Ca1 Ga2 Sn2 Sr1 in P6_3/mmc, No. 194 by r²SCAN -> abs. cross section per particle volume (small sphere in water, 400–700 nm) 10 μm²/μm³, abs. cross section per particle volume (small sphere in water, 700–1350 nm) 1.5 μm²/μm³
bismuth fluoride in P6_3/mmc, No. 194 by r2SCAN shifted to the HSE06 gap+SOC -> ordinary-ray index of refraction at a wavelength of 589 nm 1.96, refractive index along the c axis at 589 nm 2.01 [experiment: BiF3 (cubic, Fm-3m): refractive index = 1.74 (at 589 nm); BiF3 (phase not stated): refractive index = 1.74 (at 589 nm)]